Simulation summary

Q: What does r2SCAN molecular dynamics give for the recoil ejection of Br from the surface of amorphous InGaZnO4 loaded with 0.9 nm⁻² HBr, starting from the bare surface (kick along the outward normal to the Br atom, which has 2 Br-Zn bonds to the surface and is outermost, 1.16 nm² cell at 0 K, one trajectory after a recoil of 4.507 eV) (remark: the fragment may still share charge with the slab where its flight was stopped; a learned potential made the glass)?
A: The instantaneous restoring force experienced by Br at time 16.3 fs is 1.82 eV/Å, the instantaneous restoring force experienced by Br at time 34.3 fs is 1.86 eV/Å, the instantaneous restoring force experienced by Br at time 53.8 fs is 1.56 eV/Å, the instantaneous restoring force experienced by Br at time 77.8 fs is 1.10 eV/Å and the instantaneous restoring force experienced by Br at time 107.8 fs is 0.55 eV/Å.